Simulation summary

A surface Hf atom (bonded to 6 O, and to F of the adsorbate; 1.3 Å below the adsorbate-free surface's top heavy atom; one of 2 alike) beside intact adsorbed BF3 on bare monoclinic HfO2(-111) (coverage 0.76 per nm²) was studied in r²SCAN ΔSCF on r²SCAN+rVV10 geometries (remark: its lab check passed, but had no case like this; less sure for a transition metal in a compound), where its Hf 4f7/2 binding energy shift relative to the substrate peak equals 0.25 eV, its initial-state contribution to the Hf 4f7/2 core-level shift relative to the substrate peak equals 0.11 eV and its relaxation contribution to the Hf 4f7/2 chemical shift with respect to the substrate peak equals 0.14 eV.